Simulation summary

Compound & Case & Functional & Remark & Reaction enthalpy at 298 K [eV] \\
\hline
reaction Ru(dmpd)2(g) + 39/2 O2(g) → Ru(s) + 14 CO2(g) + 11 H2O(g) & dmpd: 2,4-dimethylpentadienyl & ωB97M-V with measured sublimation enthalpies & this method missed its lab check & -84.61 \\